Within ωB97X-D3(BJ), an intermediate of the gas-phase oxidative addition Ir(MeCp) + CH4 → IrH(MeCp)(CH3) (triplet, with both the old and the new bonds) is found to have an entropy minus the summed entropies of the isolated reactants, all at 1 bar and 298 K of -133.7 J/(mol K), a r(Ir–H) for the extra bond linking the two reactants of 1.99 angstrom, a MBO(Ir–H) for the additional bond between reactants 1 and 2 of 0.17, a Hirshfeld charge of the first reactant fragment of -0.10 e and a fragment spin population of reactant 1 of 1.85.
Within B3LYP-D4/C-PCM, H3O⁺-assisted hydrolysis of AlCl2(H2O)–AsH2 (a cluster mimicking AlAs) at the Al–As bond in water (3 further explicit waters, etchant at 1 mol/L, hydrolysis) (remark: this method missed its lab check; the metal has fewer neighbors than in many solids, so may react far more easily than its film; the metal may hold too few waters; ωB97M-V's barriers on metals are below measured ones) is found to have a rise in G at 25 °C evaluated between the same two points as the ωB97M-V barrier of 26.9 kJ mol⁻¹.